Calculated properties

| compound | space group | case | functional | remark | result |
|---|---|---|---|---|---|
| amorphous In-Ga-Zn oxide (In:Ga:Zn = 10:1:1) | - | In atom (bonded to 6 O at 2.09 to 2.58 Å), defect-free, quenched sample 6 | HSE06 on r2SCAN geometries | such values missed their lab check, which had only other elements; a learned potential made the glass | ¹¹⁵In NMR quadrupolar coupling parameter C_Q 300 MHz |
| AlN(0001), with three F for every four top Al atoms, after replacing 2.0 N per nm² by 3 F each | - | 1.00 nm^2 surface supercell | r2SCAN+rVV10 | a rebuilt layer, which a real surface needn't reach; the polar slab has an unscreened field | highest occupied energy level in the top half of the slab with respect to vacuum -7.03 eV; LUMO level of the upper half of the slab relative to vacuum -2.78 eV |
| Se vacancy with added 2 H near the interface of amorphous Al2O3 on monolayer WSe2 | - | 1.6 Å from interface 1 in monolayer WSe2 | TASK | one site in one model; includes a wider rearrangement of the stack; the same calculation in HSE06 missed its lab check | CTL (+2/+1) referenced to the VBM of single-layer WSe2 0.30 eV; CTL (+1/0) referenced to the VBM of single-layer WSe2 0.78 eV; CTL (0/-1) referenced to the VBM of single-layer WSe2 1.28 eV; CTL (0/-2) referenced to the VBM of single-layer WSe2 1.16 eV; CTL (-1/-2) referenced to the VBM of single-layer WSe2 1.05 eV |
| MgZn7Se8 | F-43m | Ru incorporated on the Mg sublattice (RuMg), alloy with ordered site occupancies | HSE06 hybrid DFT | less sure for a partly filled d or f shell; the host's gap may be too narrow | transition level ε(2+/1+) measured from the VBM 0.46 eV; transition level ε(2+/1+) measured down from the CBM 2.04 eV; transition level ε(1+/0) measured from the VBM 0.95 eV; transition level ε(1+/0) measured down from the CBM 1.55 eV; transition level ε(0/1-) measured from the VBM 1.95 eV; transition level ε(0/1-) measured down from the CBM 0.55 eV |
| bare Pt(111) surface | - | C atom (in C4O4W; bonded to O and W; one of 4 alike) of the adsorbed product of the step W(CO)5* → W(CO)4* + CO* (earlier: W(CO)6 dissociates at its bond to CO), adsorbate coverage of 0.94 per nm² | r2SCAN+rVV10 | the program warned about the relaxation's electronic state; the product may have lower forms | d_C-O 1.14 Å; d_C-W 2.01 Å; height z (z = 0 at the top heavy atom of the adsorbate-free surface) 3.7 Å |
| decomposition of adsorbed C5H5 to adsorbed cyclo[CCHCHCHCH] and adsorbed H over Si/Ti-terminated Ti5Si3(0001) | - | - | harmonic transition-state theory on rev-vdW-DF2 | this method missed its lab check on barriers; the program warned about an electronic state | log10 of the forward rate constant in s⁻¹ at 200 °C 6.1; log10 of the forward rate constant in s⁻¹ at 300 °C 7.3; log10 of the forward rate constant in s⁻¹ at 400 °C 8.1; common logarithm of the rate constant of the back reaction in s⁻¹ per site, at 300 °C and unit coverages -1.6 |
| surface reaction Si2H6(ads) → 2 SiH3(ads) on Si-terminated Mo3Si(110) with 3.0 CO per nm² coadsorbed | - | cell cross-section 1.35 nm^2 | harmonic transition-state theory on RPBE//rev-vdW-DF2 | - | common logarithm of the rate constant of the back reaction in s⁻¹ per site, at 300 °C and unit coverages 4.8; common logarithm of the reaction probability per surface collision from the gas phase at 300 °C, layer blocking not included -0.4 |
| parallel-plate capacitor of wurtzite-type Al0.67Sc0.33N(0001) with both Pt(111) plates grounded | - | 8 cation planes thick, ordered alloy with zigzag chains of the rarer cation, fcc Pt strained to fit the film, single domain, with 1/3 F added for each outermost cation at its top interface, polarized away from the top interface | r2SCAN+rVV10 | not checked against measurements; an interface reacted | zero-field surface-normal polarization of the local structure at mid-thickness (layered hexagonal P6₃/mmc phase taken as P = 0) 107.5 μC/cm2; mid-film electric displacement 107.9 μC/cm2; out-of-plane strain at the film center relative to bulk with the same in-plane lattice parameters 0.0 % |
| diamond-cubic Ge | - | interstitial F neighboring a substitutional C atom (F_i–C_Ge), at the measured lattice, charge -1, C2v symmetry, local vibrational mode: the 2nd highest of 3 | RPBE | the cell may be too small | harmonic wavenumber for a supercell of 64 lattice sites with single-k-point sampling 544 1/cm |
| HCOOH* → HCOO* + H* step on the (0001) facet of Ru precovered with 0.6 p-cymene per nm² | - | 1.59 nm² cell, cymene: p-cymene | optB88-vdW//rev-vdW-DF2 | the same calculation in rev-vdW-DF2 missed its lab check on clean surfaces' barriers; any barrier to entering the layer is left out | apparent activation energy relative to the gas-phase reactant -0.58 eV |
| F adsorbed on clean cubic TaN(100), coverage 20.8 nm⁻² | - | removal of one surface atom as TaF5(g), 0.77 nm^2 surface supercell | rev-vdW-DF2//r2SCAN+rVV10 | not checked against measurements; a rebuilt layer, which a real surface needn't reach; an upper bound; r2SCAN+rVV10's magnetism here may be an artefact; the slab may be too thin; the starting surface has a lower form | minimum removal energy over the sites sampled, any ligands coming from the surface 2.91 eV |
| freestanding 4-cation-layer (-201) slab cleaved from bulk C2/m β-Ga2O3 | - | 12.2 x 3.0 x 5.8 Å reference cell for hkl, uncovered surfaces | HSE06 on r2SCAN+rVV10 geometries | not checked against measurements; the k-mesh can miss a band edge | bulk-referenced electron affinity (average of the two surfaces) 4.74 eV |
| amorphous In-Zn oxide (In:Zn = 1:1) | - | Zn atom (bonded to 4 O; 2.99 Å from the defect) at an O vacancy (charge 0; the missing O was bonded to 2 In and 2 Zn; nearest metals In at 1.4 Å, Zn at 1.7 Å, In at 2.6 Å, Zn at 2.7 Å and Zn at 3.0 Å) | HSE06 on r2SCAN geometries | such values missed their lab check; a learned potential made the glass; it may ionize in a larger cell | ⁶⁷Zn NMR quadrupolar coupling parameter C_Q 19.1 MHz |
| amorphous Ga-Zn oxide (Ga:Zn = 1:1) | - | O atom (bonded to 1 Ga and 2 Zn; 3.07 Å from the defect) at an O vacancy holding one H (charge -1; as H on metal; the missing O was bonded to 1 Ga and 2 Zn; nearest metals Ga at 1.7 Å, Zn at 2.0 Å, Zn at 2.3 Å, Zn at 2.8 Å and Ga at 3.6 Å) | r2SCAN meta-GGA | not checked against measurements; a learned potential made the glass; it may ionize in a larger cell; metals trap two of the electrons; without the cell's charged background, about 0.2 eV higher per unit of positive charge; with the core hole its sign may differ | initial-state O 1s binding energy relative to the average for oxygen in the defect-free film -0.63 eV; O 1s binding energy shift in the initial-state approximation, relative to the same atom without the defect 0.12 eV |
| polar orthorhombic (Pca21) HfO2 with Ba on 6.25% of the cation sites and Ta on 12.5% of the cation sites | - | stress-free, one quasi-random Hf26Ta4Ba2O64 cell | DFT (PBEsol) | not checked against measurements | arithmetic mean of the Voigt and Reuss bulk moduli 186 GPa; shear modulus (Voigt–Reuss–Hill average) 96 GPa |
| amorphous In-Ga oxide (In:Ga = 1:2) | - | Ga atom (bonded to 4 O; 3.58 Å from the defect) at an O vacancy with one H 4.3 Å away (charge +1; as H on metal; the missing O was bonded to 1 In and 2 Ga; the metals nearest to the vacant site are Ga at 1.9 Å, In at 2.0 Å, Ga at 2.3 Å, In at 2.9 Å and Ga at 3.5 Å) | HSE06 on r2SCAN geometries | such values missed their lab check; a learned potential made the glass | ⁷¹Ga quadrupolar coupling constant C_Q -20.5 MHz |